First-principles data

We ran r2SCAN on the (101) surface of Mg<sub>8</sub>Ga<sub>11</sub>Sn<sub>8</sub>As<sub>27</sub> (space group I-4) (remark: may be polar) and found that its surface energy per unit area is 0.68 J/m².